First-principles data

compound; space group; system; functional; remark; result
Ba2GeSb4S10; P42/mbc; self-trapped electron; r2SCAN+rVV10; -; "self-trapping energy E_ST 0.22 eV; E_c − E_t 0.92 eV; structural distortion energy ΔE_dist 0.70 eV"
Li2MgBr4; No. 65; excess electron self-trapped as a small polaron; DFT (r2SCAN); -; "self-trapping energy E_ST 0.03 eV; E_c − E_t 1.47 eV; structural distortion energy ΔE_dist 1.44 eV"
Tb2Ti2O5S2; No. 139; hole trapped by its own lattice distortion; DFT (r2SCAN); no self-trapped carrier was found; self-trapping energy E_ST 0.00 eV
ZrP2S6; No. 84; hole trapped by its own lattice distortion; DFT (r2SCAN); no self-trapped carrier was found; self-trapping energy E_ST 0.00 eV
C14H12Ag2N8S2; No. 41; hole trapped by its own lattice distortion; r2SCAN+rVV10; no self-trapped carrier was found; self-trapping energy E_ST 0.00 eV
MgS; No. 216; excess electron self-trapped as a small polaron; DFT (r2SCAN); no self-trapped carrier was found; self-trapping energy E_ST 0.00 eV
Cu2HgSiTeS3; No. 8; hole trapped by its own lattice distortion; DFT (r2SCAN); no self-trapped carrier was found; self-trapping energy E_ST 0.00 eV
olivine-type Ca2SiSe4; -; excess electron self-trapped as a small polaron; r2SCAN+rVV10; -; "self-trapping energy E_ST 0.07 eV; E_c − E_t 0.65 eV; structural distortion energy ΔE_dist 0.58 eV; hopping barrier 0.07 eV"